{"compound": "InGaAl₄N₂P₄", "space_group": "Cm", "method": "r2SCAN-L", "calculated electronic band gap [eV]": 1.0}
{"compound": "TiSi3TaC5", "space_group": "P3m1", "system": "neutral Ti vacancy, 40-atom cell, from the pure elements", "method": "SOGGA11", "formation energy [eV]": 6.8}
{"compound": "MgC₂ (magnesium acetylide)", "space_group": "P4₂/mnm", "system": "In_Mg defect, 1/16 substitution", "method": "r²SCAN", "remark": "doubtful: the cell's symmetry or starting geometry may have kept it from a lower structure", "substitution energy [eV]": 3.1}
{"compound": "Y₃ScO₆", "space_group": "Cmc2₁", "system": "Y_Sc× defect, relative to the pure elements, supercell of 40 atoms", "method": "LDA", "remark": "doubtful: it includes the strain energy of another functional's geometry", "formation energy [eV]": 0.2}
{"compound": "PbO2", "space_group": "Pnma", "system": "S substituting for O (4-fold site), 12.5% S", "method": "HISS", "remark": "doubtful: the average over energy may be far from the value at the Fermi level itself, and can even change the other way", "electronic DOS in a window of about ±0.4 eV centered on the Fermi energy [states/eV per atom]": 0.039}
{"compound": "YBr₃ (yttrium bromide)", "space_group": "R-3", "system": "nanosheet, 2L", "method": "HSE06+D3(BJ)", "electron affinity (EA) [eV]": 3.1}
{"compound": "ScCo4Al8", "space_group": "I4/mmm", "system": "neutral Al vacancy (next to 5 Al, 4 Co and 1 Sc), 26-atom cell, from the pure elements", "method": "PBEsol", "remark": "doubtful: it relaxed to a cell whose proportions differ from the given one's by over 8%", "formation energy [eV]": 2.2}
{"compound": "tetradymite-type Bi₂Se₂Te", "system": "Pt_Bi defect, 1/14 substitution", "method": "PET-OMat-S+D3(BJ) (machine-learned potential)", "substitution energy [eV]": 1.0}
{"compound": "SrAu₄As₂", "space_group": "P4₂/mnm", "system": "Au_As× defect, 28-atom host supercell", "method": "r²SCAN", "average nearest-neighbor outward relaxation at the defect site [Å]": 0.057, "greatest distance moved by any host atom [Å]": 0.330}
{"compound": "Ga₂SeSTe", "space_group": "Cc", "method": "r²SCAN", "E_f [eV atom⁻¹]": -0.7}
{"compound": "C11b Ti₂Pd", "system": "(101) surface, 5.9 Å thick layer", "method": "AM05", "WF [eV]": 2.9}
{"compound": "Mg₈Pt₂Ni", "space_group": "C2/m", "system": "(110) surface, 8.5 Å thick layer", "method": "r²SCAN", "surface energy [J/m2]": 1.0}
{"compound": "VCo₈", "space_group": "I4/mmm", "system": "(110) surface, 15.7 Å thick layer", "method": "PBEsol", "remark": "doubtful", "WF [eV]": 4.7}
{"compound": "Pb₃S₂I₂", "system": "(110)-oriented film, film thickness ~12 Å, plane indexed on the ordered lattice, Sn replacing the outermost Pb atoms", "method": "r²SCAN", "calculated electronic band gap [eV]": 2.1}
{"compound": "In₃Al₄P₂As₅", "space_group": "Cm", "system": "P_As× defect (site 4 of 5), 42-atom host supercell", "method": "HSE06", "calculated largest eigenvalue gap in the neighborhood of the Fermi level [eV]": 2.014, "calculated energy gap between occupied and unoccupied states [eV]": 2.014}
{"compound": "Ni3In", "space_group": "Pm-3m", "system": "Pd substituting for Ni, 1 in 24", "method": "r²SCAN", "electronic DOS in a window of about ±0.4 eV centered on the Fermi energy [states/eV per atom]": 0.746, "degree of spin polarisation around E_F [%]": -51.20, "net spin magnetic moment per cell [μB]": 7.045, "largest local magnetic moment (spin contribution) [μB]": 0.381}
{"compound": "LiAl₃Cu₁₂", "space_group": "Im-3m", "method": "SevenNet-l3i5 (machine-learned potential)", "arithmetic mean of the Voigt and Reuss shear moduli [GPa]": 33.57, "VRH-averaged elastic modulus E [GPa]": 92.61, "frequency of the highest optical mode at Γ in the computed cell [1/cm]": 433.0, "formation energy referenced to the Pm-3m phases of LiCu₃ and AlCu₃ [meV/atom]": -8.897, "Hill-averaged Poisson ratio": 0.379, "isotropic aggregate V_P [km s⁻¹]": 4.918}
{"compound": "Al3PAsSb", "space_group": "P3m1", "system": "Se substituting for As (site 1 of 2), 1 in 8", "method": "PET-OMAD-S (machine-learned potential)", "substitution energy [eV]": -0.3}
{"compound": "RaGa₂Br₆", "space_group": "R3", "system": "nanosheet, 1L", "method": "HSE06+D3(BJ)", "IP [eV]": 7.4}
{"compound": "BaSrPd₂P₂", "space_group": "P-3m1", "method": "PBEsol", "electronic DOS in a window of about ±0.2 eV centered on the Fermi energy [states/eV per atom]": 0.649, "arithmetic mean of the Voigt and Reuss shear moduli [GPa]": 32.24, "VRH-averaged elastic modulus E [GPa]": 85.20, "single-crystal elastic constant C11 [GPa]": 146.0, "single-crystal elastic constant C12 [GPa]": 89.56, "single-crystal elastic constant C13 [GPa]": 41.47}
{"compound": "LiCrGe₂O₆", "space_group": "C2/c", "system": "(001) surface, 10.2 Å thick layer", "method": "HISS", "electron affinity (EA) [eV]": 4.0}
{"compound": "NaTi2O4", "space_group": "Fd-3m", "method": "LDA", "electronic DOS in a window of about ±0.4 eV centered on the Fermi energy [states/eV per atom]": 0.347}
{"compound": "Mn₄FeAl₅", "space_group": "P4/mmm", "method": "MACE-MPA-0 (machine-learned potential)", "atomic volume [Å³/atom]": 13}
{"compound": "Nb₄VSn₂", "space_group": "R-3m", "method": "PBEsol", "atomic volume [Å³/atom]": 18}